Computed values

TiMo<sub>2</sub>Si<sub>6</sub> (C222) by r²SCAN → shear elastic modulus 156 GPa, modulus of elasticity in tension 370 GPa
RhGa<sub>2</sub>Si<sub>2</sub> (C2/m) by r²SCAN → shear elastic modulus 41 GPa, modulus of elasticity in tension 111 GPa
HgGaSbTe (R3m) by r²SCAN → shear elastic modulus 22 GPa, modulus of elasticity in tension 58 GPa
Al2TeS2 (I41md) by r2SCAN+rVV10 → shear elastic modulus 24 GPa, modulus of elasticity in tension 58 GPa
rock-salt magnesium sulfide by r2SCAN+rVV10 → shear elastic modulus 59 GPa, modulus of elasticity in tension 143 GPa
CdBeS<sub>2</sub> (I-42d) by r²SCAN → shear elastic modulus 35 GPa, modulus of elasticity in tension 91 GPa
AcSiSe<sub>3</sub> (P2<sub>1</sub>/c) by r2SCAN+D4 → shear elastic modulus 21 GPa, modulus of elasticity in tension 54 GPa
Ba<sub>2</sub>MnO<sub>3</sub> (C2/c) by r2SCAN+U → shear elastic modulus 36 GPa, modulus of elasticity in tension 93 GPa
copper(II) gallate (CuGa<sub>2</sub>O<sub>4</sub>) (I4<sub>1</sub>/amd) by r2SCAN+U → shear elastic modulus 76 GPa, modulus of elasticity in tension 201 GPa
D022-TiGa<sub>3</sub> by r²SCAN → shear elastic modulus 84 GPa, modulus of elasticity in tension 203 GPa
MgNiP<sub>2</sub>O<sub>7</sub> (C2) by r2SCAN+U → shear elastic modulus 68 GPa, modulus of elasticity in tension 176 GPa
LaIrCu (Imma) by r²SCAN → shear elastic modulus 38 GPa, modulus of elasticity in tension 103 GPa